Crystal & Symmetry & System & Theory & Remark & Result & experiment \\
\hline
W$_3$TaS$_6$Te$_2$ & P3m1, no. 156 & substitutional I on the Te site (9-fold site), 1 in 6 & GGA-PBEsol & doubtful & electronic density of states near the Fermi level (within about 0.4 eV) 0.177 states/eV per atom & - \\
ZnCdSeTe & R3m, no. 160 & substitutional Ga on the Cd site, 1 in 7 & revPBE & doubtful: it includes the strain energy of another functional's geometry & substitution energy 0.9 eV & - \\
Li2NbSbO6 & R3 & Ni substituting for Li (6-fold site), 1 in 8 & PBE+U & doubtful: the moment doesn't fit the electron count, so bands are partly filled on this k-mesh & calculated largest energy gap near the Fermi level 2.165 eV; calculated electronic gap between occupied and empty levels 0.000 eV & - \\
SnGe$_4$STe$_4$ & Cm, no. 8 & substitutional Bi on the Te site (site 4 of 4), 1 in 12 & revTPSS & doubtful: it includes the strain energy of another functional's geometry & substitution energy 1.0 eV & - \\
ordered In$_{0.5}$Al$_{0.5}$N & P3m1, no. 156 & neutral vacant In site (site 3 of 3), 36-atom cell & SCAN & - & calculated electronic gap between occupied and empty levels 0.000 eV & - \\
TaTiGe$_2$Si$_2$(100) surface & C2, no. 5 & 8.5 Å film & r²SCAN & - & work function Φ 4.4 eV & - \\
Na2HgO2 & I4/mmm & neutral Na-on-Hg antisite, 25-atom cell, from the pure elements & PBE+D3(BJ) & doubtful: it includes the strain energy of another functional's geometry & formation energy E$_f$ 0.8 eV & - \\
ZnNiNb$_3$(110) surface & I4mm, no. 107 & 4.7 Å film & GGA-PBE & - & calculated band-gap energy 0.0 eV & - \\
Ga$_5$Sb$_4$Bi(11$\bar{2}$0) surface & R3m, no. 160 & 4.4 Å film & GGA-PBE & - & valence band maximum below the vacuum level 4.7 eV & - \\
beta-SbO2 & C2/c & (001) surface, 9.1 Å film & MACE-MPA-0 (machine-learned potential) & - & surface energy γ 1.2 J/m2 & - \\
Li2ScInO4 & I-4m2 & Mn substituting for Li (site 1 of 2), 1 in 8 & GGA-PBEsol & - & unit cell dimension a 4.297 angstrom; unit cell dimension c 9.281 angstrom; mean distance between the dopant and its 4 nearest neighbours 2.156 angstrom; relative variation of the volume per atom 2.323 % & - \\
Mg$_2$K$_2$SbAs & Imma, no. 74 & - & LDA & - & electron effective mass m* 0.13 m₀ & - \\
WC-type NbN(11$\bar{2}$0) surface & - & 4.4 Å film & GGA-PBE & - & electronic density of states near the Fermi level (within about 0.2 eV) 0.883 states/eV per atom & - \\
ordered Hf$_{0.5}$Zr$_{0.5}$Se$_3$ & Pm, no. 6 & isolated sheet, 1 layer & PBE+D3(BJ) & - & cleavage energy E$_{cl}$ 0.4 J/m2 & - \\
SbVSe$_4$ & P2/m, no. 10 & isolated sheet, 1 layer & LDA & - & calculated band-gap energy 0.0 eV & - \\
OsCoSb4 & P2/m & (110) surface, 8.5 Å film & LDA & - & surface energy γ 1.2 J/m2 & - \\
anatase HfO$_2$(100) surface & - & 6.0 Å film & PBE0@PBE & - & calculated band-gap energy 6.6 eV & HfO2 (phase not stated): band gap 6.0 eV (gate oxide) \\
PtBiTe & P213 & - & GGA-PBE & - & V/N 26 Å³ per atom & - \\
TiHf$_2$CN$_2$(010) surface & Imm2, no. 44 & 4.5 Å film & GGA-PBE & - & electronic density of states near the Fermi level (within about 0.2 eV) 0.478 states/eV per atom & - \\
GeSi$_2$N$_4$ & P2$_1$/m, no. 11 & - & GGA-PBE & - & unit cell dimension a 7.788 angstrom; b-axis lattice constant 2.983 angstrom; unit cell dimension c 7.819 angstrom; mass density 3.888 g/cm^3; average nearest-neighbor distance 1.757 angstrom; ∠(a, c) of the conventional cell 119.7 ° & - \\
Co$_7$Zr$_4$Ge$_6$ & Im$\bar{3}$m, no. 229 & substitutional Hf on the Zr site, 25% Hf & GGA-PBEsol & - & electronic density of states near the Fermi level (within about 0.4 eV) 0.537 states/eV per atom & - \\
Zn$_4$MgSSe$_4$(11$\bar{2}$0) surface & R3m, no. 160 & 4.0 Å film & BLYP & - & calculated band-gap energy 2.8 eV & - \\
W$_3$TiTe$_6$S$_2$ & - & isolated sheet & GGA-PBEsol & - & average nearest-neighbor distance 2.546 angstrom; thickness between the outermost atoms 3.758 angstrom; unit cell dimension a 6.911 angstrom; b-axis lattice constant 11.98 angstrom; mean nearest-neighbour (NN) distance of tungsten for a coordination number of 6 2.652 angstrom; mean nearest-neighbour (NN) distance of titanium for a coordination number of 6 2.638 angstrom & - \\
TaAlO$_4$(001) surface & C2/m, no. 12 & 6.2 Å film & r²SCAN & - & valence band maximum below the vacuum level 7.1 eV & - \\
rock salt BaS(110) surface & Fm$\bar{3}$m, no. 225 & 13.7 Å film & HSE06 & - & EA 1.6 eV & BaS (cubic, Fm-3m): electron affinity 0.84 eV (800 K) \\
Cd5HgS3Te3 & Pm & - & PET-OMAD-S+D3(BJ) (machine-learned potential) & - & isotropic shear modulus μ (Hill approximation) 14.15 GPa; VRH Young's modulus 38.97 GPa; Poisson's ratio (Voigt–Reuss–Hill average) 0.377; polycrystalline longitudinal sound velocity 3.425 km s⁻¹; transverse elastic wave velocity in the polycrystal 1.523 km s⁻¹; Debye temperature Θ$_D$ from the average sound velocity 168.2 K & - \\
InSb & Pmmn & (010) surface, 11.7 Å film & LDA & - & work function Φ 4.5 eV & InSb (F-43m): work function 4.62 eV \\
Re$_2$N(10$\bar{1}$0) surface & P6$_3$/mmc, no. 194 & 7.4 Å film & revPBE & - & work function Φ 5.0 eV & - \\
Sb$_4$As$_3$Br$_3$ & P$\bar{1}$, no. 2 & - & rev-vdW-DF2 & - & electronic density of states near the Fermi level (within about 0.4 eV) 0.216 states/eV per atom & - \\
Sn$_2$V$_5$Nb & P$\bar{4}$m2, no. 115 & - & LDA & doubtful: it includes the strain energy of another functional's geometry & excess enthalpy over a mechanical mixture of Pm$\bar{3}$n V$_3$Sn and Pm$\bar{3}$n Nb$_3$Sn 22.65 meV/atom & - \\
SnMgO$_3$ & R32, no. 155 & - & LDA & - & hole effective mass m$_h$* harmonically averaged over directions 2.019 m₀ & - \\
ordered InP$_{0.5}$As$_{0.5}$(11$\bar{2}$0) surface & R3m, no. 160 & 4.3 Å film & GGA-PBE & - & calculated band-gap energy 1.7 eV & - \\